{"formula": "MnO", "sg": "R-3m", "case": "Cl substituting for O, 1 in 14", "xc": "r²SCAN", "ΔE_sub [eV]": 4.36}
{"formula": "InN", "sg": "F-43m", "case": "Si substituting for N, 1 in 16", "xc": "PBEsol", "ΔE_sub [eV]": 2.97}
{"formula": "SiC", "sg": "P3m1", "case": "N substituting for C (site 2 of 5), 1 in 20", "xc": "PBE+D3(BJ)", "remark": "doubtful: it includes the strain energy of another functional's geometry", "ΔE_sub [eV]": -0.39}
{"formula": "Sn5Ge2Si5", "sg": "Pmm2", "case": "Ga substituting for Si (site 4 of 5), 1 in 10", "xc": "PET-MAD-S 1.6 (machine-learned potential)", "ΔE_sub [eV]": -0.15}
{"formula": "BiSb3Se3Te3", "sg": "Cm", "case": "S substituting for Se (site 2 of 3), 1 in 9", "xc": "PBE+D3(BJ)", "ΔE_sub [eV]": -0.04}
{"formula": "CsBi2", "sg": "Fd-3m, cubic", "case": "Sb substituting for Bi (Sb_Bi), 1 of 16 replaced", "xc": "PET-OMAD-S (machine-learned potential)", "ΔE_sub [eV]": 0.07}
{"formula": "CuAl2-type Ta2Ni", "case": "Co substituting for Ni (Co_Ni), 1 of 8 replaced", "xc": "PBEsol", "ΔE_sub [eV]": -0.07}
{"formula": "InAl2As3", "sg": "C222, orthorhombic", "case": "Ge substituting for As (Ge_As) (next to 3 Al and 1 In), 1 of 12 replaced", "xc": "MACE-MPA-0 (machine-learned potential)", "ΔE_sub [eV]": 1.25}